Sc$_4$AsS$_3$ in R$\bar{3}$m / DFT (r2SCAN) / volume: 18.4 Å³/atom
SrScSi$_4$N$_7$ in P6$_3$mc / DFT (r2SCAN) / volume: 11.1 Å³/atom
intermetallic ScHf$_3$ in P6$_3$/mmc / DFT (r2SCAN) / volume: 22.5 Å³/atom
Zr$_2$TiN$_2$ (zirconium titanium nitride) in Immm / DFT (r2SCAN) / volume: 13.4 Å³/atom